| compound | system | method | remark | result |
|---|---|---|---|---|
| clean TiN(100) | reaction ZrCp(NMe2)3 → Zr(C5H5)(NMe2)2* + NMe2* (ZrCp(NMe2)3 = (cyclopentadienyl)tris(dimethylamido)zirconium), 1.16 nm² cell, gas at 10 Pa | transition-state theory on r2SCAN+rVV10 | this method missed its lab check on sticking probabilities; a higher saddle may lie on the way; a structure isn't fully relaxed; crowded by its periodic images | Arrhenius activation energy for reaction from the adsorbed state (250 °C) 0.79 eV; lg(A/s⁻¹) for the forward reaction of the adsorbed reactant, T = 250 °C 12.4; decadic logarithm of the rate coefficient in s⁻¹ for reaction out of the adsorbed state at 250 °C 4.8; log10 of the backward rate constant (s⁻¹) at 250 °C -0.7; log10 of the gross forward rate per site in s⁻¹ at 250 °C, not corrected for the reverse reaction 4.0 |
| OH-terminated amorphous SiO$_{2}$ (4.1 OH nm⁻²) | tricarbonyl(trimethylenemethane)ruthenium adsorbed on a full inhibitor layer of phenol (bound by phenol + OH* → C6H5O* + H2O; 4.1 per nm²), less one molecule per cell,, 1.45 nm² cell, gas at 10 Pa | transition-state theory on HSE06-D3(BJ)//r2SCAN+rVV10 | not checked against measurements; one patch of a glass that a learned potential made; the slab has a lower form; with estimated vibrations | log10 of the fractional coverage of physisorbed or chemisorbed intact molecules in equilibrium with the gas at 250 °C, not counting reactions -8.0 |
| Si(100)-(2×1), with one NH2 and one H on each dimer, and every NH2 on the same side of the row | reaction N-H* + MoO2Cl2 → N-MoOCl2(OH)* at a full inhibitor layer of butanethiol (bound by BuSH + NH2* → C4H9S* + NH3; 3.4 per nm²), less one molecule per cell,, 1.18 nm² cell, gas at 10 Pa | transition-state theory on rev-vdW-DF2//r2SCAN+rVV10 | not checked against measurements; with estimated vibrations | decadic logarithm of the rate coefficient in s⁻¹ for reaction out of the adsorbed state at 400 °C -3.1 |
| hydroxylated rutile SnO2(110), with 4.7 terminal OH and 4.7 bridging OH per nm² | bis(ethylcyclopentadienyl)ruthenium adsorbed, 1.29 nm² cell | optB88-vdW//r2SCAN+rVV10 | not checked against measurements; an electron probably moves on adsorption; sensitive to the slab's thickness | energy change on adsorption of the intact molecule (negative if bound) -1.18 eV |